Calculated properties

Calculations on a (001)-oriented Sr2YTaO6 surface [I4/m] (terminated by YTaO4 over O, from the bulk band edges) with hybrid DFT (HSE06) yield an ionization potential of 6.0 eV.